Calculated properties

Task: estimate the r2SCAN result for Cs<sub>14</sub>O<sub>7</sub>Rb<sub>4</sub> (P-3, #147) (wavelength: 633, thickness: 10).
Answer: CIELAB a* 4, b* value 30, CIELAB chroma C*<sub>ab</sub> 30, total solar absorptance of a smooth, flat surface 78 %, T<sub>vis</sub> (daylight, 10 nm thick film) 80 % and width of the spectral range with hyperbolic behavior 0.47 eV